Calculations on a recoiling Si atom in SiC in P63mc (4H polytype, on one of the polytype's inequivalent sites, bonded to 4 C, 192-atom cell at 0 K, kicked about 3° off [000-1], 68° from pointing at a bonded neighbour, on a line that passes 0.2 Å from the C atom 3.1 Å ahead, one trajectory after a recoil of 42.8 eV) with r2SCAN molecular dynamics yield a number of carbon vacancies remaining of 0.00, a number of silicon vacancies remaining of 0.00, a number of surviving interstitials, off-site atoms and antisites of 1, a number of atoms that replaced another atom of the same element of 0.00 and a final distance of the primary recoil atom from its original lattice site of 0.1 Å.